{"formula": "full-Heusler Fe2VGe", "xc": "DFT (r2SCAN)", "states at the Fermi level [per eV per atom]": 0.34}
{"formula": "TaNiAs2", "sg": "P-3m1", "xc": "DFT (r2SCAN)", "states at the Fermi level per eV per atom of its element (Ta 5d)": 0.72, "states at the Fermi level per eV per atom of its element (Ni 3d)": 0.65, "states at the Fermi level per eV per atom of its element (As 4s)": 0.044, "states at the Fermi level per eV per atom of its element (As 4p)": 0.23}
{"formula": "CaMg3Ge2", "sg": "C2/m", "xc": "DFT (r2SCAN)", "volume [Å³ per atom]": 22.2}
{"formula": "Ca12Ag6Ga", "sg": "Im-3", "xc": "DFT (r2SCAN)", "permittivity at 633 nm (ε1)": -8.8, "permittivity at 633 nm (ε2)": 11}
{"formula": "Tl5In3Se8", "sg": "P-42m", "xc": "r²SCAN+rVV10", "electrons per atom (filled shells, Se 4p)": 4.5, "band centre from the valence band top (filled shells, Se 4p) [eV]": -2.44}
{"formula": "VNi6Pt", "sg": "P-6m2", "xc": "DFT (r2SCAN)", "formation energy [eV per atom]": -0.08}
{"formula": "GeVO4", "sg": "Cmmm", "xc": "r²SCAN+U", "mean electron effective mass [electron masses]": 9.60}
{"formula": "Rb3ThPu2Se6", "sg": "C2/m", "xc": "r²SCAN+rVV10", "electrons per atom (filled shells, Pu 5f)": 5.6, "band centre from the Fermi level (filled shells, Pu 5f) [eV]": -0.89, "electrons per atom (filled shells, Se 4p)": 4.7, "band centre from the Fermi level (filled shells, Se 4p) [eV]": -3.64}